Calculated properties

1. HfSiC2 in P3m1, +3% biaxial (0001) strain at constant perpendicular cell length: PET-MAD-S 1.6 (machine-learned potential) E(ε) − E(0) 27.97 meV per atom, mean in-plane stress σ∥ (positive = tensile) 10.59 GPa
2. Al2TaNbN4O2 in P1, uniaxial [100] strain of -2.4%: PBE lattice parameter a 5.321 Å, cell length b 5.870 Å, lattice constant c 5.879 Å, mass density 4.219 g/cm^3, average nearest-neighbor distance ⟨dNN⟩ 1.835 Å, minimum distance from N to its nearest neighbors 1.857 Å
3. HfTiAs2Br2, sheet: LAK (remark: doubtful) valence band maximum below the vacuum level 5.36 eV
4. In3Ga3S2Se4 in Cm, ε = -3% along [100], all other strain components zero: HSE06@PBE calculated band gap 1.28 eV